Computed values

Within RPBE//r²SCAN+rVV10, the reaction B2H6(g) → BH3* + BH3(g) (dissociative adsorption; one BH3 stays on the Ge atom) at the two atoms of one dimer (bare Ge and bare P) on otherwise H-covered Ge(001) with a (2×1) reconstruction (2.56 nm² cell) (remark: not checked against measurements) is found to have an adsorption energy before reaction (negative if bound) of 0.18 eV, an E<sub>rxn</sub> (separated products vs. separated reactants) of 1.38 eV and a reaction energy at the most stable site found, from separated reactants to separated products of 0.92 eV.

Within rev-vdW-DF2, CH<sub>3</sub>Cl adsorbate on D0₂₃-type ZrAl<sub>3</sub>(110), Al termination is found to have a shortest Cl–Al bond length between adsorbate and surface of 2.72 Å, a longest C-H bond length in the adsorbate of 1.10 Å and a C-Cl bond length of the adsorbed species of 1.81 Å.